Simulation summary

Calculations on Be on Si's site next to S on C's site in 4H-SiC (space group P63mc) (4H polytype, charge +1, spin 1/2, on the hexagonal site of Si and the quasi-cubic site of C, about C1 symmetry, nucleus: C with 4 Si at 1.88 to 1.90 Å, 2.97 Å from the atom with the most spin) with HSE06 yield a ¹³C hyperfine A-tensor eigenvalue closest to zero of 3.89 MHz, a ¹³C hyperfine tensor eigenvalue with the second-largest absolute value of 4.08 MHz, a principal ¹³C hyperfine coupling constant of largest magnitude of 28.4 MHz and a core-polarization correction to the ¹³C Fermi-contact hyperfine coupling of -9.10 MHz.
Calculations on In on C's site in C (space group Fd-3m) (charge 0, spin 1/2, about C3v symmetry, nucleus: C with 4 C at 1.52 to 1.55 Å, 5.41 Å from the atom with the most spin, mean of 3 alike) with HSE06 yield a ¹³C hyperfine A-tensor eigenvalue closest to zero of 3.98 MHz, a ¹³C hyperfine tensor eigenvalue with the second-largest absolute value of 4.09 MHz, a principal ¹³C hyperfine coupling constant of largest magnitude of 7.68 MHz and a core-polarization correction to the ¹³C Fermi-contact hyperfine coupling of -1.07 MHz.